Computed values

a hydrogen-like model (on r2SCAN+rVV10's band mass) run on Ho2SeS2 [C2/c], Cl atom occupying a S lattice site (Cl_S) (remark: a hydrogen-like estimate; 4f levels left out) finished: HSE06 chlorine donor ionization energy = 0.05 eV, HSE06 energy separation between the deepest defect level and the nearest band edge = 0.05 eV